Calculated properties

4H-SiC (0001) bearing a single OH on each uppermost Si atom, ordered monolayer of the aminosilane C12H29NSi (O-H* + R-SiMe2(NMe2) → O-SiMe2R* + HNMe2, R = octyl), 2.04 molecules per nm², 1 per cell by rev-vdW-DF2 (remark: on the hexagonally stacked one of this polytype's two terraces) → tail gauche bond count 0 per cell, mean molecule–substrate bond count 1 per molecule, length of the bond between the molecule's silicon atom and the surface oxygen atom 1.68 Å
clean monoclinic ZrO2(001), ordered monolayer of the alcohol C10H5F17O (R-OH → RO* + H*, R = 1H,1H,2H,2H-perfluorodecyl, H* on a surface anion), 3.73 molecules per nm², 1 per cell by rev-vdW-DF2 → tail gauche bond count 0 per cell, mean molecule–substrate bond count 2 per molecule, mean bond length between adsorbate O and surface Zr 2.20 Å
clean tantalum (110) surface, ordered monolayer of the phosphonic acid C11H25O4P (R-PO(OH)2 → RPO3H* + ½ H2, R = 11-hydroxyundecyl), 3.72 molecules per nm², 2 per cell by rev-vdW-DF2 → tail gauche bond count 0 per cell, mean molecule–substrate bond count 3.5 per molecule, mean bond length between adsorbate O and surface Ta 2.30 Å
bare tetragonal SrTiO3(001), TiO2-ended, ordered monolayer of the amine C8H19N (R-NH2 → RNH2*, R = octyl), 4.95 molecules per nm², 3 per cell by rev-vdW-DF2 → tail gauche bond count 0 per cell, mean molecule–substrate bond count 1 per molecule, mean bond length between adsorbate N and surface Ti 2.29 Å
bare Ru(0001), ordered monolayer of the phosphonic acid C18H39O3P (R-PO(OH)2 → RPO3* + H2, R = octadecyl), 3.97 molecules per nm², 1 per cell by rev-vdW-DF2 → tail gauche bond count 0 per cell, mean molecule–substrate bond count 3 per molecule, mean bond length between adsorbate O and surface Ru 2.05 Å
clean rutile GeO2 (110) surface, ordered monolayer of the thiol C8H18S (R-SH → RS* + H*, R = octyl, H* on a surface anion), 2.8 molecules per nm², 1 per cell by rev-vdW-DF2 (remark: sensitive to the slab's thickness) → tail gauche bond count 0 per cell, mean molecule–substrate bond count 1 per molecule, length of the bond between the molecule's sulfur atom and the surface germanium atom 2.31 Å
clean iridium (111) surface, ordered monolayer of the phosphonic acid C18H39O3P (R-PO(OH)2 → RPO3H* + ½ H2, R = octadecyl), 5.24 molecules per nm², 1 per cell by rev-vdW-DF2 → tail gauche bond count 0 per cell, mean molecule–substrate bond count 2 per molecule, mean bond length between adsorbate O and surface Ir 2.16 Å
bare Re(0001), ordered monolayer of the amine C10H6F17N (R-NH2 → RNH2*, R = 1H,1H,2H,2H-perfluorodecyl), 3.05 molecules per nm², 1 per cell by rev-vdW-DF2 → tail gauche bond count 1 per cell, mean molecule–substrate bond count 1 per molecule, length of the bond between the molecule's nitrogen atom and the surface rhenium atom 2.34 Å
bare Al(111), ordered monolayer of the carboxylic acid C9H18O2 (R-COOH → RCOO* + ½ H2, R = octyl), 3.63 molecules per nm², 1 per cell by rev-vdW-DF2 → tail gauche bond count 0 per cell, mean molecule–substrate bond count 2 per molecule, mean bond length between adsorbate O and surface Al 1.92 Å
clean β-Mo2N(001) slab, ordered monolayer of the carboxylic acid C5H10O2 (R-COOH → RCOO* + ½ H2, R = butyl), 5.54 molecules per nm², 1 per cell by rev-vdW-DF2 (remark: r2SCAN+rVV10's magnetism here may be an artefact) → tail gauche bond count 0 per cell, mean molecule–substrate bond count 2 per molecule, mean bond length between adsorbate O and surface Mo 2.10 Å
hydroxylated α-Al2O3(1-102), with 4.1 terminal OH and 4.1 bridging OH per nm², ordered monolayer of the aminosilane C12H29NSi (O-H* + R-SiMe2(NMe2) → O-SiMe2R* + HNMe2, R = octyl), 2.74 molecules per nm², 2 per cell by rev-vdW-DF2 → tail gauche bond count 0 per cell, mean molecule–substrate bond count 1 per molecule, mean bond length between adsorbate Si and surface O 1.65 Å
clean rutile SnO2 (110) surface, ordered monolayer of the phosphonic acid C11H25O4P (R-PO(OH)2 → RPO3H* + H*, R = 11-hydroxyundecyl, H* on a surface anion), 2.33 molecules per nm², 1 per cell by rev-vdW-DF2 (remark: sensitive to the slab's thickness; protons moved, so the layer isn't quite the equation's product) → tail gauche bond count 0 per cell, mean molecule–substrate bond count 2 per molecule, mean bond length between adsorbate O and surface Sn 2.06 Å
clean copper (100) surface, ordered monolayer of the thiol C11H25NS (R-SH → RS* + ½ H2, R = 11-aminoundecyl), 3.94 molecules per nm², 1 per cell by rev-vdW-DF2 (remark: without the metal adatoms that real thiolates bind) → tail gauche bond count 0 per cell, mean molecule–substrate bond count 4 per molecule, mean bond length between adsorbate S and surface Cu 2.35 Å
bare TiN(100), ordered monolayer of the phosphonic acid C11H25O4P (R-PO(OH)2 → RPO3H* + ½ H2, R = 11-hydroxyundecyl), 3.74 molecules per nm², 1 per cell by rev-vdW-DF2 → tail gauche bond count 0 per cell, mean molecule–substrate bond count 2 per molecule, mean bond length between adsorbate O and surface Ti 2.07 Å
clean (110) facet of RuO2, ordered monolayer of the phosphonic acid C8H19O3P (R-PO(OH)2 → RPO3H* + H*, R = octyl, H* on a surface anion), 5.1 molecules per nm², 2 per cell by rev-vdW-DF2 (remark: r2SCAN+rVV10's magnetism here may be an artefact; not every molecule is bonded to the surface; protons moved, so the layer isn't quite the equation's product; without spin, though the layer may be magnetic) → tail gauche bond count 0 per cell, mean molecule–substrate bond count 1 per molecule, mean bond length between adsorbate O and surface Ru 2.08 Å
clean (110) facet of NiAl, ordered monolayer of the thiol C11H22S (R-SH → RS* + ½ H2, R = undec-10-enyl), 4.33 molecules per nm², 1 per cell by rev-vdW-DF2 → tail gauche bond count 0 per cell, mean molecule–substrate bond count 2 per molecule, length of the bond between the molecule's sulfur atom and the surface nickel atom 2.27 Å, length of the bond between the molecule's sulfur atom and the surface aluminum atom 2.36 Å
clean (100) facet of MgO, ordered monolayer of the sulfonic acid C4H10O3S (R-SO3H → RSO3* + H*, R = butyl, H* on a surface anion), 3.79 molecules per nm², 1 per cell by rev-vdW-DF2 → tail gauche bond count 0 per cell, mean molecule–substrate bond count 2 per molecule, mean bond length between adsorbate O and surface Mg 2.06 Å
clean rutile TiO2 (110) surface, ordered monolayer of the sulfonic acid C8H18O3S (R-SO3H → RSO3* + H*, R = octyl, H* on a surface anion), 5.23 molecules per nm², 2 per cell by rev-vdW-DF2 (remark: sensitive to the slab's thickness; not every molecule is bonded to the surface; protons moved, so the layer isn't quite the equation's product) → tail gauche bond count 0 per cell, mean molecule–substrate bond count 1 per molecule, mean bond length between adsorbate O and surface Ti 2.08 Å
clean palladium (111) surface, ordered monolayer of the amine C10H6F17N (R-NH2 → RNH2*, R = 1H,1H,2H,2H-perfluorodecyl), 3.81 molecules per nm², 1 per cell by rev-vdW-DF2 (remark: r2SCAN+rVV10's magnetism here may be an artefact) → tail gauche bond count 0 per cell, mean molecule–substrate bond count 1 per molecule, length of the bond between the molecule's nitrogen atom and the surface palladium atom 2.19 Å
bare GaN(10-10), ordered monolayer of the phosphonic acid C11H25O3P (R-PO(OH)2 → RPO3H* + H*, R = undecyl, H* on a surface anion), 4.06 molecules per nm², 2 per cell by rev-vdW-DF2 (remark: protons moved, so the layer isn't quite the equation's product) → tail gauche bond count 0 per cell, mean molecule–substrate bond count 1.5 per molecule, mean bond length between adsorbate O and surface Ga 1.86 Å
bare WC(0001), ending in W, ordered monolayer of the thiol C10H5F17S (R-SH → RS* + ½ H2, R = 1H,1H,2H,2H-perfluorodecyl), 2.73 molecules per nm², 1 per cell by rev-vdW-DF2 → tail gauche bond count 1 per cell, mean molecule–substrate bond count 3 per molecule, mean bond length between adsorbate S and surface W 2.42 Å
bare monoclinic HfO2(001), ordered monolayer of the carboxylic acid C12H24O3 (R-COOH → RCOO* + H*, R = 11-hydroxyundecyl, H* on a surface anion), 2.53 molecules per nm², 2 per cell by rev-vdW-DF2 (remark: includes a rearrangement of the surface) → tail gauche bond count 0 per cell, mean molecule–substrate bond count 2 per molecule, mean bond length between adsorbate O and surface Hf 2.17 Å
bare AlN(10-10), ordered monolayer of the phosphonic acid C6H6F9O3P (R-PO(OH)2 → RPO3H* + H*, R = 1H,1H,2H,2H-perfluorohexyl, H* on a surface anion), 2.16 molecules per nm², 1 per cell by rev-vdW-DF2 (remark: protons moved, so the layer isn't quite the equation's product) → tail gauche bond count 0 per cell, mean molecule–substrate bond count 2 per molecule, mean bond length between adsorbate O and surface Al 1.77 Å
clean silver (111) surface, ordered monolayer of the phosphonic acid C12H24F3O3P (R-PO(OH)2 → RPO3H* + ½ H2, R = 12,12,12-trifluorododecyl), 4.63 molecules per nm², 1 per cell by rev-vdW-DF2 → tail gauche bond count 0 per cell, mean molecule–substrate bond count 3 per molecule, mean bond length between adsorbate O and surface Ag 2.40 Å